Calculated properties

ordered MgS0.25Te0.75 [Pmn2_1] by PET-OMat-S (machine-learned potential) -> shear modulus (Hill average) 13.91 GPa, Young's modulus (Hill average) 37.26 GPa, Poisson's ratio (Hill average) 0.340, longitudinal speed of sound in a polycrystal 4.100 km/s, transverse speed of sound in a polycrystal 2.020 km/s, elastic Debye temperature 214.5 K